- Pb2GeO4 in Fddd, no. 70: PBEsol calculated density 8.095 g cm⁻³, average distance from each atom to its closest neighbor 1.966 Å, lattice parameter a 6.928 Å, b 9.866 Å, unit-cell parameter c 13.23 Å, mean separation ⟨d⟩ between lead and its 6 closest neighbors 2.562 Å
- HgGeSe (11-20) surface in P3m1, no. 156, 5.9 Å slab: PBEsol average distance from each atom to its closest neighbor 2.656 Å, slab thickness d between the centres of the outermost atoms 4.753 Å, closest atom–atom distance 2.492 Å
- CoPtSi (110) surface in F-43m, no. 216, 5.8 Å slab: PBEsol magnetic moment per atom 0.24 μB/atom
- CaLaO4 in Cm, (010) surface, 4.0 Å film: r2SCAN work function Φ 4.73 eV
- Cu2SiSSe2 (100) surface in Cmc21, no. 36, 11.4 Å slab: HSE06 calculated E_gap 2.40 eV
- Ta2Ru3IrAl2 (110) surface in P4mm, no. 99, 6.5 Å slab: HISS (remark: doubtful: it includes the strain energy of another functional's geometry) surface formation energy 2.55 J/m2
- L12 Ni3Fe, Ca replacing Fe, sublattice concentration 1/8: AM05 average DOS within approximately ±0.4 eV of the Fermi level 0.846 states/eV per atom, spin polarization near the Fermi level -51.92 %, net μ_spin per cell 33.52 μ_B, largest local spin magnetic moment μ_spin 2.827 μ_B
- As4S3Te3, Se replacing Te (6-fold site) in a sheet, sublattice concentration 1/6: PBEsol (remark: doubtful) EA 4.97 eV
- MoAl4 (110) surface in I4/m, no. 87, 9.3 Å slab: HSE06 average DOS within approximately ±0.2 eV of the Fermi level 0.446 states/eV per atom
- Hf2WIrO8 in Cmm2, no. 35: r2SCAN enthalpy of formation -2.60 eV per atom
- CdHgS2 in R3m: HSE06@PBE calculated E_gap 1.04 eV
- IrPt in P4/nmm, no. 129: LDA average DOS within approximately ±0.4 eV of the Fermi level 1.169 states/eV per atom
- CrS2 in R3m, no. 160, Cl replacing S (site 1 of 2), sublattice concentration 1/32: r2SCAN+D3(BJ) (remark: doubtful: the moment doesn't fit the electron count, so bands are partly filled on this k-mesh) net μ_spin per cell 1.246 μ_B, largest local spin magnetic moment μ_spin 2.292 μ_B
- Ga2V2O7 in C2/m, (010) surface, 8.5 Å film: HISS calculated E_gap 3.31 eV
- MgBe2S3 in Cc, no. 9: GW (G₀W₀@PBEsol) calculated lowest direct band-gap energy E_dir 4.472 eV
- V6IrRh3 in Amm2: MACE-MPA-0 (machine-learned potential) bulk modulus B 187 GPa
- NbW3S7Se in P3m1, no. 156: GFN1-xTB (tight binding) average DOS within approximately ±0.4 eV of the Fermi level 0.300 states/eV per atom
- Ta2NbCo9 (0001) surface in R-3m, no. 166, 12.3 Å slab: HSEsol average DOS within approximately ±0.2 eV of the Fermi level 0.266 states/eV per atom, spin polarization near the Fermi level 13.55 %, largest local spin magnetic moment μ_spin 1.750 μ_B
- Sc6Pd5In in C2/m, no. 12, neutral Pd vacancy (site 1 of 3), 24-atom supercell: r2SCAN average DOS within approximately ±0.4 eV of the Fermi level 0.670 states/eV per atom
- NbCuAl (110) surface in I4mm, no. 107, 16.2 Å slab: PBEsol surface formation energy 2.02 J/m2
- LaAlO3 (010) surface in C2/c, no. 15, 9.8 Å slab: TM (remark: doubtful: it includes the strain energy of another functional's geometry) surface formation energy 1.19 J/m2
- Nb2RuAl3 in P63/mmc, no. 194: PBEsol volume per atom 15.2 Å³/atom
- PbB2ZrO6 in R-3, neutral B interstitial, 30-atom cell: PBEsol net μ_spin per cell 1 μ_B, largest local spin magnetic moment μ_spin 0.079 μ_B
- Pt7Cu in Fm-3m, no. 225, Ni replacing Cu, sublattice concentration 1/4: HSE06 average DOS within approximately ±0.4 eV of the Fermi level 0.692 states/eV per atom, spin polarization near the Fermi level -31.82 %, largest local spin magnetic moment μ_spin 1.408 μ_B